Simulation summary

* TaVC2(11-20) (R-3m), 7.7 Å film: BLYP density of states within about 0.2 eV of the Fermi energy 0.638 states/eV per atom
* β′-MoO3 (P21/c): HSE06@PBE computed largest gap near EF 3.001 eV, computed E_LUMO − E_HOMO 3.001 eV [measured: MoO3 (Pnma): optical gap = 3.05 eV (direct edge, optical spectra)]
* Cd2SbPS6 (Cm): PBE+D3(BJ) unit cell dimension a 6.347 Å, b-axis lattice constant 11.01 Å, unit-cell parameter c 6.828 Å, crystal density 4.159 g/cc, mean NN distance 2.299 Å, angle between the a and c axes of the conventional cell 107.5 deg
* In2Ga3As5(11-20) (R3m), 8.3 Å film: optB88-vdW E_vac − E_VBM 4.96 eV
* 1T-platinum(IV) selenide (P-3m1), ultrathin sheet, 1 layer: PBE+D3(BJ) mean NN distance 2.517 Å, distance between the outermost atomic planes 2.656 Å, unit cell dimension a 3.703 Å
* GaAl3N4 (Cm), (010) surface, 7.8 Å film: LDA (remark: doubtful: it includes the strain energy of another functional's geometry) E_surf 2.40 J/m2
* Ge (P43212), (001) surface, 7.1 Å film, hydrogen-capped: PBE electron affinity χ 3.75 eV
* NiCu2Al(110) (F-43m), 6.0 Å film: EAM (force field) E_surf 1.45 J/m2